DFT results

1. AgAlSe2 (Ibam): r2SCAN+D4 directional harmonic mean hole mass ⟨1/m_h*⟩⁻¹ 1.116 m₀